First-principles data

We ran GGA-PBEsol on Ar on W's site at the 1/2⟨111⟩ 71° mixed dislocation in W in Im-3m (Burgers vector 1/2⟨111⟩, line along ⟨111⟩, glide plane (110), one defect per 8.2 Å of line) and found that its shortest interatomic distance to Ar at the core is 2.51 angstrom, its net charge of Ar at the dislocation core from Löwdin population analysis is 0.39 e, its lowest-energy site to core center distance is 2.1 angstrom and its ΔV/V (Voronoi) of its most favorable site in the clean core is 13.0 %.